Computed values

* N solute at the Σ7(321)[-111] STGB of fcc Ir, Γ = 1/0.83 atoms/nm²: RPBE (remark: the same calculation in r2SCAN missed its lab check) lowest segregation energy, referenced to an interstitial site in bulk Ir (negative values favour segregation) -1.00 eV